Calculated properties

* hydroxylated rutile SnO₂(110) (4.7 terminal OH nm⁻², 4.7 bridging OH nm⁻²), reaction OH* + CF3COOH → O2CCF3* + H2O (surface group's replacement), 1.29 nm² simulation cell: transition-state theory on r²SCAN+rVV10 (remark: not checked against measurements; sensitive to the slab's thickness) log10 of the surface reaction rate constant in s⁻¹, starting from the adsorbed state, at 300 °C 4.3, log10 of the surface reaction rate constant in s⁻¹, starting from the adsorbed state, at 400 °C 5.5